Computed values

* Sc2Se2Te (space group Immm), at 4 GPa: r2SCAN distance from Sc to its farthest first-shell neighbor 2.849 angstrom, volumetric change -7.591 %
* Sc3As2S (space group Immm), at 20 GPa: r2SCAN distance from Sc to its farthest first-shell neighbor 2.576 angstrom, volumetric change -14.31 %
* thortveitite (Sc2Si2O7) (space group C2/m), at 6 GPa: r2SCAN distance from Sc to its farthest first-shell neighbor 2.162 angstrom, volumetric change -3.302 %
* ScSbSe3 (space group P21/m), +2% uniaxial strain along [100]: r²SCAN+D3(BJ) distance from Sc to its farthest first-shell neighbor 2.841 angstrom, ⟨ε⊥⟩ -0.579 %
* Sc3AlN4 (space group No. 65): r2SCAN distance from Sc to its farthest first-shell neighbor 2.264 angstrom
* LaScTa2O8 (space group No. 5), -2% (100) biaxial strain: r2SCAN distance from Sc to its farthest first-shell neighbor 2.557 angstrom, ε⊥ (normal to the (100) plane) 1.612 %
* YSc2InN4 (space group No. 25), +2% (010) biaxial strain: r2SCAN distance from Sc to its farthest first-shell neighbor 2.337 angstrom, ε⊥ (normal to the (010) plane) -1.325 %
* MgSc2HfN4 (space group No. 10), uniaxial [100] strain of +2%: r2SCAN distance from Sc to its farthest first-shell neighbor 2.296 angstrom, ⟨ε⊥⟩ -0.349 %